{"compound": "[NbO(HSO4)(SO4)(H2O)3](aq)", "system": "pentagonal bipyramidal, singlet, ligand bound by 3 sulfuryl O, protonated at sulfuryl O; ligand, in any protonation state: sulfate", "method": "B3LYP-D4/C-PCM with 12 explicit outer waters", "⟨d(Nb–O_sulfuryl)⟩ [Å]": 2.191, "average niobium–oxo bond length [Å]": 1.720, "average niobium–water bond length [Å]": 2.133, "number of solute–outer water hydrogen bonds with the solute as donor": 5, "n_HB accepted from outer-shell waters": 3}
{"compound": "sixfold-coordinated site on the α-AlF3 (01-12) surface", "system": "reaction Al(C2H5)2* + F* → Al vacancy + AlF(C2H5)2(g) at a top Al atom (originally bonded to 6 F), surface area of 1.92 nm² per cell", "method": "HSE06-D3(BJ)//r²SCAN+rVV10", "remark": "not checked against measurements; a state may be metastable", "ΔE_des of the etch product [eV]": 3.74}
{"compound": "amorphous Ga-Zn-O with Ga:Zn = 2:1", "system": "O atom (bonded to 3 Ga; 2.74 Å from the defect) at an O vacancy holding one H (charge +1; as H on metal; the missing O was bonded to 3 Ga; nearest metals Ga at 1.8 Å, Ga at 1.9 Å, Ga at 2.8 Å, Ga at 3.5 Å and Ga at 3.7 Å)", "method": "r²SCAN", "remark": "such values missed their lab check; a learned potential made the glass; includes a lasting rearrangement of the glass", "C_Q(¹⁷O) [MHz]": 6.43, "quadrupole asymmetry parameter η": 0.14}
{"compound": "GaSb (F-43m) with Se on 3.12% of the Sb sites (5.5×10²⁰ cm⁻³)", "system": "periodic array of neutral dopants, at the undoped r2SCAN+rVV10 lattice, no spin-orbit coupling", "method": "LAK on r²SCAN geometries", "remark": "the same calculation in HSE06 missed its lab check", "increase in the optical gap ΔE_g,opt (undoped host, rigid bands, equal electron density) [eV]": 0.501, "rigid-band electron optical effective mass of the undoped host at equal carrier density [m₀]": 0.178, "unscreened plasma frequency ħω_p (rigid-band model of the undoped host, same electron density) [eV]": 2.06}
{"compound": "vanadium aluminium carbide (V2AlC)", "space_group": "P6_3/mmc", "system": "one Cl atom captured by the C monovacancy", "method": "PBEsol on rescaled r²SCAN geometries", "remark": "not checked against measurements", "base-10 logarithm of the number of vacancies per host atom needed to bind half of the chlorine atoms at 100 °C": -31.2, "base-10 logarithm of the number of vacancies per host atom needed to bind half of the chlorine atoms at 400 °C": -17.5, "base-10 logarithm of the number of vacancies per host atom needed to bind half of the chlorine atoms at 800 °C": -11.1}
{"compound": "single oxygen vacancy near the interface between (100)-oriented orthorhombic Hf0.5Zr0.5O2 and the amorphous Al2O3 beneath it", "system": "2.3 Å into the amorphous Al2O3 from interface 1, total charge +1, reaction: H in the O vacancy → the vacancy + H on a nearby anion", "method": "r²SCAN", "remark": "one path at one site in one model; the products have a lower arrangement; not checked against measurements", "reverse energy barrier [eV]": 0.81, "ΔE = E_final − E_initial [eV]": 2.62}
{"compound": "amorphous In-Zn-O with In:Zn = 5:1", "system": "O atom (bonded to 4 In; 2.98 Å from the defect) at an O vacancy holding one H (charge -1; as H on metal; the missing O was bonded to 4 In; nearest metals In at 2.0 Å, In at 2.2 Å, In at 2.3 Å, In at 2.4 Å and Zn at 3.3 Å)", "method": "r²SCAN", "remark": "such values missed their lab check; a learned potential made the glass; it may ionize in a larger cell; metals trap two of the electrons, and in HSE06 such forms are almost never as stable as charge +1", "C_Q(¹⁷O) [MHz]": -3.19, "quadrupole asymmetry parameter η": 0.13}
{"compound": "amorphous In-Ga-Zn-O (In:Ga:Zn = 3:1:1)", "system": "O atom (neighbours Ga at 1.90 Å (which has 4 O), In at 2.09 Å (5 O), In at 2.22 Å (6 O), In at 2.43 Å (6 O); 2.0 Å from the defect) at an O vacancy (charge +2; the missing O was bonded to 2 In and 1 Ga; nearest metals Ga at 1.7 Å, In at 2.1 Å, In at 2.3 Å, In at 3.2 Å and Ga at 3.3 Å)", "method": "LAK ΔSCF on r²SCAN geometries", "remark": "not checked against measurements; a learned potential made the glass; without the cell's charged background, about 0.2 eV higher per unit of positive charge", "ΔBE(O 1s) relative to the O mean in the defect-free film [eV]": 0.82}
{"compound": "copper at the coincidence-lattice interface of rhodium (111) with the nitrogen-terminated (0001) face of WC-type TaN", "system": "solute on an Rh site 0.8 Å from the interface, one per 1.00 nm², 16:13 cell match, 13.9° rotation, TaN strain 1.5% and 1.5%", "method": "r²SCAN", "remark": "not checked against measurements; an idealized interface, with no sites tried inside the TaN", "energy change on moving the solute from a substitutional site in bulk Rh to the segregation site [eV]": -0.37}
{"compound": "IrAl(110) slab with one Nb atom substituted at the Ir site 2.3 Å below its Al/Ir-terminated surface", "method": "r²SCAN+rVV10 on rescaled rev-vdW-DF2 geometries", "remark": "the same calculation in rev-vdW-DF2 missed its lab check on pure metals", "substitutional formation energy E_form (Nb supplied by solid niobium, Ir removed to solid iridium) [eV]": 1.69, "E_segr from a like site at 4.4 Å depth to this site (negative if exothermic) [eV]": -1.31}
{"compound": "post-reaction complex of the silylation WOF4 + Si2Cl6 → WO(SiCl3)F3 + SiCl3F in the gas phase", "system": "singlet spin state", "method": "ωB97X-D3(BJ)", "Si-F bond distance (bond that forms during the reaction) [Å]": 1.61, "MBO of the Si–F bond that forms in the reaction": 0.99}
{"compound": "amorphous In-Zn-O with In:Zn = 1:5", "system": "O atom (bonded to 2 In and 3 Zn; 2.96 Å from the defect) at interstitial H (charge -1; as H on metal; nearest metals In at 1.8 Å, Zn at 2.7 Å, In at 2.8 Å, Zn at 2.9 Å and Zn at 2.9 Å)", "method": "LAK on r²SCAN geometries", "remark": "such values missed their lab check; a learned potential made the glass; usually not the lowest form at this charge; includes a lasting rearrangement of the glass", "C_Q(¹⁷O) [MHz]": 1.83}
{"compound": "SiH3Cl* → SiH2Cl* + H* on F-precovered, Si-terminated tetragonal WSi2(112) (12.1 F/nm²)", "system": "in-plane cell area 1.24 nm²", "method": "RPBE//rev-vdW-DF2", "remark": "not checked against measurements; the surface itself rearranges; an adsorbed state may be short-lived; the layer rearranges into a higher form than its reference, and a lower one may exist; the layer has a lower arrangement that the search missed; the search may have missed a lower arrangement of the layer; may include a further rebuilding of the surface", "energy of reaction with all species adsorbed separately [eV]": 0.08}
{"compound": "bixbyite indium sesquioxide", "system": "C_{O}, charge +3, spin 1/2, about C1 symmetry, nucleus: O with 4 In at 2.16 to 2.24 Å, 3.35 Å from the atom with the most spin", "method": "HSE06", "remark": "this charge is never the stable one", "¹⁷O HFC principal value A_ii (lowest in magnitude) [MHz]": -44.5, "¹⁷O principal hyperfine coupling constant (middle by magnitude) [MHz]": -45.0, "¹⁷O A-tensor eigenvalue of largest magnitude [MHz]": -69.0, "core contribution to the ¹⁷O Fermi contact term [MHz]": 5.75}
{"compound": "dried amorphous SiO2 surface with strained, exposed Si and a free OH density of 1.4 nm⁻²", "system": "N atom (bonded to 2 C and Si; one of 2 alike) of intact adsorbed SiH(NMe2)3, adsorbate coverage of 0.69 per nm²", "method": "HSE06 ΔSCF on r²SCAN+rVV10 geometries", "remark": "its lab check passed, but had no case like this; one small patch, and a learned potential made the glass; the surface is metastable, as it has a lower form; at best metastable, as a reacted form is lower", "N 1s core ionization energy (relative to the vacuum level of the surface with no adsorbate, calibrated using one experimental peak) [eV]": 404.78}
{"compound": "the aqueous cleavage of the Mo-O bond of MoO2(OH)-OMoO2OH (a cluster model of MoO3) by OH⁻", "system": "4 further explicit waters, etchant at 1 mol/L, hydrolysis", "method": "PBE0-D3(BJ)/SMD//B3LYP-D4", "remark": "this method missed its lab check; includes the metal's uptake of water; the metal may hold too few waters; forms with a further bridge, which can be much lower, were left out", "ΔG of the reactant complex vs. separated reactants (25 °C) [kJ/mol]": -113.5, "Gibbs energy of the activated complex for molybdenum–oxygen bond rupture minus that of the isolated reactants at 25 °C [kJ/mol]": -55.7, "relative Gibbs energy of the post-reaction complex (25 °C, separated reactants as zero) [kJ/mol]": -94.5}
{"compound": "amorphous In-Ga-Zn-O (In:Ga:Zn = 2:1:1)", "system": "O atom (bonded to 3 In and 1 Zn; 3.87 Å from the defect) at an O vacancy with one H 2.2 Å away (charge -1; as H on metal; the missing O was bonded to 1 In and 2 Ga; the metals nearest to the vacant site are Ga at 1.0 Å, Ga at 1.8 Å, In at 2.7 Å, In at 3.0 Å and Zn at 3.4 Å)", "method": "HSE06 on r²SCAN geometries", "remark": "such values missed their lab check; a learned potential made the glass; metals trap two of the electrons, and in HSE06 such forms are almost never as stable as charge +1", "C_Q(¹⁷O) [MHz]": 3.14}
{"compound": "transition state for diffusion of N into the Mo/Si-terminated tetragonal MoSi2(110) surface", "system": "θ_N = 9.3 nm⁻² (5 atoms/cell), least-bound adatom between its lowest on-surface minimum and its lowest subsurface minimum at depth ≤ 2.15 Å, rest of the adlayer still adsorbed", "method": "rev-vdW-DF2", "remark": "the layer reconstructs the surface, and other reconstructions may be lower; a whole plane shifted sideways, so it may depend on the slab's size", "height of the nitrogen atom over the uppermost atoms of the pristine surface [Å]": -0.53, "distance from the nitrogen atom to its nearest silicon neighbor [Å]": 1.76, "distance from the nitrogen atom to its nearest molybdenum neighbor [Å]": 2.07, "distance from N to its nearest N neighbor in the adlayer [Å]": 2.54, "Bader charge on N [e]": -1.51}
{"compound": "pristine Mo(110)", "system": "ordered monolayer of the phosphonic acid C11H25O3P (R-PO(OH)2 → RPO3H* + ½ H2, R = undecyl), 1-molecule cell, 3.58 molecules/nm²", "method": "rev-vdW-DF2", "remark": "this kind of calculation missed its lab check; such changes were mostly too negative", "work-function modification Δϕ due to the coating [eV]": -1.66}
{"compound": "amorphous In-Ga-Zn-O (In:Ga:Zn = 10:1:1)", "system": "In atom (bonded to 5 O; to 6 O without the defect; 2.58 Å from the defect) at interstitial H (charge +1; as a hydroxyl; nearest metals Ga at 2.4 Å, In at 2.6 Å, In at 2.8 Å, In at 2.9 Å and Zn at 3.2 Å)", "method": "r²SCAN", "remark": "not checked against measurements; a learned potential made the glass; includes a lasting rearrangement of the glass; without the cell's charged background, about 0.2 eV higher per unit of positive charge; with the core hole its sign may differ", "initial-state contribution to the In 1s binding energy shift from the average over In atoms in the defect-free film [eV]": -0.46, "change in the atom's initial-state In 1s binding energy on introducing the defect [eV]": -0.21}
{"compound": "zero-bias junction of w-Ga0.67Sc0.33N(0001) with Hf-terminated HfN(111) on both sides", "system": "8 cation planes thick, ordered alloy with zigzag chains of the rarer cation, rock-salt HfN strained to fit the film, single domain, at the interface that the polarization points away from", "method": "r²SCAN+rVV10", "remark": "not checked against measurements; an interface reacted", "density of atomic contacts across the interface between film-side N and electrode-side Hf [per nm²]": 31.7, "shortest N(film)–Hf(electrode) distance [Å]": 2.11, "average N(film)–Hf(electrode) bond length [Å]": 2.16, "density of atomic contacts across the interface between film-side Ga and electrode-side Hf [per nm²]": 7.0, "shortest Ga(film)–Hf(electrode) distance [Å]": 3.06, "average Ga(film)–Hf(electrode) bond length [Å]": 3.09}
{"compound": "TiAlN2", "space_group": "I4_1/amd", "system": "Ir diffusion by exchange with a vacancy, ordered alloy, substitutional on the N site, paired with a N vacancy", "method": "optB86b-vdW on r²SCAN geometries", "remark": "the same calculation in r2SCAN missed its lab check; diffusion in real samples may be far faster", "diffusion activation energy at the equilibrium vacancy concentration, N2 reference [eV]": 6.35}
{"compound": "InF3(01-12)", "system": "reaction In* + F* + CF3COOH(g) → In(CF3COO)* + HF(g) at a top In atom (originally bonded to 6 F), 1.17 nm² cell", "method": "HSE06-D3(BJ)//r²SCAN+rVV10", "remark": "not checked against measurements", "reaction energy of ligand uptake [eV]": -0.72}
{"compound": "zircon-type ZrSiO4", "system": "Ti_{Si}", "method": "HSE06", "remark": "a charge may not be stable; the carriers may be the host's own; this method missed its lab check", "most positive stable charge [e]": 2}